First-principles data

hybrid DFT (HSE06) run on Cu4MnSe4(001) surface in I-42m, 22.2 Å thick film finished: calculated bandgap = 0.0 eV
DFT (r2SCAN) run on InGeTe3 in P21/m, (100) surface, 11.1 Å film finished: D(E) averaged from about 0.2 eV below to about 0.2 eV above EF = 0.352 states/eV per atom
hybrid DFT (HSE06) run on RbLiH2Br4 in I222 finished: ΔHf = -1.1 eV atom⁻¹
DFT (PBEsol) run on ZrTa2C3(001) surface in I4/mmm, 13.5 Å thick film finished: calculated bandgap = 0.0 eV
DFT (r2SCAN) run on cobalt antimonate (CoSb2O6) in P-31m, (10-11) surface, 9.4 Å thick film (remark: not the ground state) finished: net magnetization = 0.3 μB per atom
vdW-DF-cx run on Ti3CrCN3 in R3m finished: D(E) averaged from about 0.4 eV below to about 0.4 eV above EF = 0.385 states/eV per atom, spin polarization near EF = 2.95 %, maximum site-projected spin moment = 2.178 μB
DFT (r2SCAN) run on VWN2 in P3m1 finished: D(E) averaged from about 0.4 eV below to about 0.4 eV above EF = 0.423 states/eV per atom
hybrid DFT (HSE06) run on BaCuBi in I41md, (110) surface, 8.3 Å film finished: electron affinity = 3.0 eV
DFT (r2SCAN) run on Ru2CoCu2Al5 in P4mm, neutral Al-on-Ru antisite (next to 8 Al, 1 Co and 5 Ru), 40-atom cell finished: average outward displacement of the defect's nearest neighbors = 0.048 Å, largest displacement of a host atom = 0.190 Å
DFT (PBEsol) run on pyrite-type platinum diarsenide finished: density ρ = 10.70 g/cm³, mean nearest-neighbour distance = 2.451 Å, lattice parameter a = 5.983 Å, avg. NN distance (As) = 2.428 Å; vs observed: density = 10.58 g/cm³ (sperrylite, natural crystal), a = 6 Å (sperrylite, X-ray diffraction)
optB88-vdW run on RhPt4Pd7 in P-3m1, Au substituting for Pt (site 2 of 2), 25% Au finished: D(E) averaged from about 0.4 eV below to about 0.4 eV above EF = 1.537 states/eV per atom
SevenNet-l3i5 (machine-learned potential) run on Y4ScAu5 in P4/mmm (remark: without LO-TO splitting) finished: ω_max(Γ) = 196 cm⁻¹